At the r2SCAN meta-GGA level, a Ga atom (bonded to 5 O; 3.91 Å from the defect) at interstitial H (charge +1; as a hydroxyl; nearest metals Zn at 2.2 Å, Zn at 2.4 Å, Zn at 2.5 Å, Ga at 2.7 Å and Zn at 2.9 Å) in amorphous Ga-Zn mixed oxide with a molar Ga-to-Zn ratio of 2:1 (remark: not checked against measurements; a learned potential made the glass; without the cell's charged background, about 0.2 eV higher per unit of positive charge; with the core hole its sign may differ) shows an initial-state gallium 1s core-electron binding energy minus its mean value in the film without defects of -0.35 eV and a ΔEB(Ga 1s, initial state) with respect to the same site in the defect-free cell of 0.08 eV.
At the r2SCAN meta-GGA level, a Ga atom (bonded to 4 O; 2.93 Å from the defect) at interstitial H (charge -1; as a hydroxyl; nearest metals In at 2.5 Å, Zn at 2.5 Å, In at 2.8 Å, Ga at 2.9 Å and In at 3.0 Å) in low-density amorphous InGaZnO4 (4.75 g/cm³) (remark: not checked against measurements; a learned potential made the glass; metals trap two of the electrons, and in HSE06 such forms are almost never as stable as charge +1; without the cell's charged background, about 0.2 eV higher per unit of positive charge; with the core hole its sign may differ) shows an initial-state gallium 1s core-electron binding energy minus its mean value in the film without defects of -0.07 eV and a ΔEB(Ga 1s, initial state) with respect to the same site in the defect-free cell of 0.03 eV.
According to r2SCAN meta-GGA, a Ga atom (bonded to 5 O; 3.51 Å from the defect) at interstitial H (charge -1; as H on metal; nearest metals In at 1.8 Å, Ga at 2.7 Å, Ga at 2.7 Å, Zn at 2.8 Å and Zn at 2.9 Å) in amorphous In-Ga-Zn oxide (In:Ga:Zn = 1:3:2) (remark: not checked against measurements; a learned potential made the glass; usually not the lowest form at this charge; without the cell's charged background, about 0.2 eV higher per unit of positive charge; with the core hole its sign may differ) has an initial-state gallium 1s core-electron binding energy minus its mean value in the film without defects of -0.06 eV and a ΔEB(Ga 1s, initial state) with respect to the same site in the defect-free cell of -0.07 eV.
According to r2SCAN meta-GGA, a Ga atom (bonded to 5 O; 3.88 Å from the defect) at an O vacancy holding two H (charge +2; as one H on metal and a hydroxyl; the missing O was bonded to 2 Ga and 2 Zn; nearest metals Ga at 1.8 Å, Zn at 2.2 Å, Ga at 2.3 Å, Zn at 2.5 Å and Ga at 3.2 Å) in amorphous Ga-Zn mixed oxide with a molar Ga-to-Zn ratio of 5:1 (remark: not checked against measurements; a learned potential made the glass; without the cell's charged background, about 0.2 eV higher per unit of positive charge; with the core hole its sign may differ) has an initial-state gallium 1s core-electron binding energy minus its mean value in the film without defects of -0.01 eV and a ΔEB(Ga 1s, initial state) with respect to the same site in the defect-free cell of -0.02 eV.